r²SCAN+rVV10 run on sp²-bonded amorphous BN, reaction B-N + HBr → B-Br + H-N of one molecule with one B-N bond, state: product, site: one 1.45 Å bond selected for low TS energy, attacked B neighbours: 3 N, leaving N neighbours: 3 B, angles to the bond at N: 112°, 115° (remark: the glass is a bond-switching model; the molecule splits at another bond first; the attacked bond doesn't fully break) finished: Bader charge of the attacked B = 2.11 e, Bader charge of the leaving N = -1.96 e, Bader charge of the molecule's Br = -0.60 e, Bader charge of the transferred H = 0.44 e